{"compound": "CF₃C(O)O(ads) on F-precovered Ir(111) with an F areal density of 7.8 × 10^14 cm⁻²", "system": "in-plane cell area 1.03 nm²", "method": "RPBE//rev-vdW-DF2", "remark": "the same calculation in rev-vdW-DF2 missed its lab check on clean surfaces", "ΔE_form (ref. H₂O(g), CH₄(g), HF(g), H₂(g)) [eV]": 5.29, "E_ads − E_ads(clean surface), positive if weaker [eV]": 0.04}
{"compound": "atomic oxygen adsorbed on rhodium (211) with carbon preadsorbed at 7.5 atoms/nm²", "system": "in-plane cell area 1.07 nm²", "method": "optB88-vdW//rev-vdW-DF2", "remark": "the same calculation in rev-vdW-DF2 missed its lab check on clean surfaces; the surface itself rearranges; the search may have missed a lower arrangement of the layer; may include a further rebuilding of the surface", "formation energy referenced to gas-phase H₂O and H₂ [eV]": 0.38, "E_ads − E_ads(clean surface), positive if weaker [eV]": 0.35}